Y2Mn2B7C (Pmc21)
functional: r²SCAN
magnetic moment: 0.00 μB/atom

tetragonal ScGeCl (P4/nmm)
functional: r2SCAN+rVV10
formation energy: -1.42 eV/atom

monoclinic NaAc₂SbO₆ (P2₁/c)
functional: r²SCAN
bulk modulus: 95 GPa

orthorhombic GaAl₂As₂P (Cmc2₁)
functional: HSE
calculated band gap: 2.19 eV

Ba2InBi2F (P212121), (012) surface
functional: r2SCAN+rVV10
surface energy: 0.58 J/m2

Co7Si18 (R-3m)
functional: r²SCAN
shear modulus: 66 GPa
Young's modulus: 175 GPa

orthorhombic AgCu₆O₈ (Pmn2₁)
functional: r²SCAN
shear modulus: 23 GPa
Young's modulus: 66 GPa

cubic Ni₃ZnB (Pm3̄m)
functional: r²SCAN
formation energy: -0.13 eV/atom

trigonal Li₇V₈B₁₈F₂ (P3̄m1)
functional: r²SCAN
density: 3.48 g/cm³
energy above competing phases: 22 meV/atom
cohesive energy: 5.53 eV/atom
states at Fermi level: 0.33 per eV per atom

ZrWC2 (R-3m), (10-14) surface, sites: 2
functional: RPA, on RPBE's structures
adsorption energy of CO in the RPA: -0.70 eV

orthorhombic CsZr₁₂Si₁₂Te₇Se₅I (Amm2)
functional: r2SCAN+rVV10
formation energy: -1.07 eV/atom

Li3Ga7N8 (Pmc21)
functional: r²SCAN
formation energy: -0.59 eV/atom